Simulation summary

orthorhombic InTeS (Cmcm); DFT (PBEsol); lowest optical phonon at the zone centre (negative if imaginary): -61.19 cm⁻¹
chalcopyrite GaAlAs$_{2}$ (I$\bar{4}$2d); DFT (PBEsol); volume: 23 Å³/atom
tetragonal Fr$_{2}$SnCl$_{4}$ (I4/mmm); DFT (PBEsol); formation energy: -1.6 eV/atom
orthorhombic Ta$_{2}$TiN$_{3}$ (Amm2); DFT (LDA); theoretical band gap: 0.0 eV
Al4As2PSb (I-4); AM05; formation energy: -0.3 eV/atom
monoclinic mercuric molybdate (C2/c), +2.4% uniaxial deformation along [100], cell otherwise fixed; DFT (r2SCAN); static dielectric constant: 12
V2Pt3Zn (P4/mmm); hybrid DFT (HSE06); density of states within about 0.2 eV of the Fermi level: 0.373 states/eV per atom; shear modulus (Hill average): 124.2 GPa; Young's modulus (Hill average): 317.4 GPa; elastic constant C11: 503.5 GPa; elastic constant C12: 80.67 GPa; elastic constant C13: 153.7 GPa
tetragonal Ca$_{2}$PtAuN (P4/mmm); OFR2; density of states within about 0.2 eV of the Fermi level: 0.448 states/eV per atom